Simulation summary

r2SCAN+rVV10 run on clean AlAs(001)-c(4×4)β, neutral Si atom on Al's site, 1.28 nm² cell (remark: this method missed its lab check) finished: ΔE_seg, 9th → 3rd atomic layer (< 0 if favourable) = -1.01 eV, segregation energy, atomic layer 9 → atomic layer 5 (negative values favor segregation) = -0.42 eV, E_seg (atomic layer 9 → 7, negative = favorable) = -0.22 eV